## In1 O6 Sc1 Zn3 (R3m), +2% uniaxial strain along [11-20]
r2SCAN results
average Poisson strain: -0.766 %

## Al1 Ga1 Sb2 (Cm), +1.6% uniaxial strain along [001]
PBE results
hole conductivity effective mass (directional harmonic mean): 0.134 mₑ